First-principles data

## Cd3SSeTe in Imm2
PET-OMat-S (machine-learned potential) results
lowest ω_opt(Γ) (< 0 if imaginary): 35.24 cm^-1

## Au2CrO2 in P-3m1
GGA-PBEsol results
lowest ω_opt(Γ) (< 0 if imaginary): 25.06 cm^-1

## Hf3STe5 in P3m1
DFT-LDA results
V/N: 26.3 Å³ per atom

## NaAuPbSe2 in P2/c
MACE-MPA-0 (machine-learned potential) results
VRH shear modulus G: 9.06 GPa
Young's modulus (Voigt–Reuss–Hill average): 23.90 GPa
polycrystalline Poisson's ratio ν (Hill average): 0.319
longitudinal sound velocity v_l (polycrystalline): 2.234 km s⁻¹
transverse elastic wave velocity in the polycrystal: 1.152 km s⁻¹
θ_D^el: 125.8 K

## CuGa2AsS2 in I-4m2, +1% uniaxial strain parallel to [100]
PET-MAD-S 1.6+D3(BJ) (machine-learned potential) results
remark: without LO-TO splitting
highest Γ-point phonon frequency: 339 cm^-1

## NaAgF2 in P2_1/m
r²SCAN results
V/N: 13.3 Å³ per atom

## delafossite copper(I) gallium oxide in R-3m
r²SCAN results
lowest ω_opt(Γ) (< 0 if imaginary): 132.9 cm^-1

## Ga5N4As in R3m
PET-MAD-S 1.6 (machine-learned potential) results
lowest ω_opt(Γ) (< 0 if imaginary): 60.41 cm^-1

## V2In in I4/mmm
PET-MAD-S 1.6 (machine-learned potential) results
VRH shear modulus G: 64.52 GPa
Young's modulus (Voigt–Reuss–Hill average): 168.1 GPa
single-crystal elastic constant C11: 190.0 GPa
single-crystal elastic constant C12: 133.3 GPa
single-crystal elastic constant C13: 110.1 GPa
single-crystal elastic constant C33: 193.8 GPa

## K2ZnGeCl6 in R3, +3% biaxial strain in the (10-10) plane, other dimensions held
HSE results
remark: without LO-TO splitting
highest Γ-point phonon frequency: 343 cm^-1

## Mg3Sc4Hf in P4/mmm
r²SCAN results
E_form: -0.03 eV atom⁻¹

## Mg3La3Zn2Al in P-62m
DFT-LDA results
density of states within about 0.2 eV of the Fermi energy: 0.806 states/eV per atom

## InAl3As3Bi in P3m1
r²SCAN results
density: 4.949 g/cm3
⟨d_NN⟩: 2.524 Å
lattice parameter along the a axis: 4.195 Å
length of lattice vector c: 13.86 Å
⟨d⟩ from the Bi site to its 4 NNs: 2.674 Å

## CsBrI2 in R-3m
PET-MAD-S 1.6 (machine-learned potential) results
single-crystal elastic constant C11: 15.57 GPa
single-crystal elastic constant C12: 6.71 GPa
single-crystal elastic constant C13: -1.95 GPa
single-crystal elastic constant C33: 29.52 GPa
single-crystal elastic constant C44: 1.11 GPa

## thallium phosphide in I4/m, at 1 GPa
SOGGA results
V/N: 23.8 Å³ per atom

## calcium metagermanate perovskite in Pnma, +0.5% uniaxial strain parallel to [001]
GGA-PBEsol results
elastic strain energy: 0.200 meV per atom
uniaxial tensile stress (negative in compression): 1.237 GPa

## W3TiSe4Te4 in Pmm2
rVV10 results
remark: without LO-TO splitting
highest Γ-point phonon frequency: 278 cm^-1

## Mn2AlPb in I4mm
HSE results
E_form: 1.15 eV atom⁻¹

## CaLaCu2As2 in P-3m1
r²SCAN results
V/N: 20.7 Å³ per atom

## ZnCuAl in Ama2
r²SCAN results
E_form: -0.10 eV atom⁻¹

## TiAu4 in I4/m, (110) in-plane biaxial strain of +2.4%, no out-of-plane cell relaxation
GGA-PBEsol results
lowest ω_opt(Γ) (< 0 if imaginary): 61.71 cm^-1

## PdAu2Zn2 in R-3m
r²SCAN results
lattice parameter along the a axis: 4.309 Å
length of lattice vector c: 14.42 Å
density: 13.56 g/cm3
⟨d_NN⟩: 2.626 Å
shortest bond length from Au to its first coordination sphere: 2.618 Å
longest center-to-vertex distance in the Au coordination polyhedron: 3.284 Å

## NbWSSe3 in P3m1, at 8 GPa
HISS results
theoretical band-gap energy: 0.00 eV

## Sr2YAgSe4 in P2/m
PET-OMAD-S (machine-learned potential) results
E_form: -1.58 eV atom⁻¹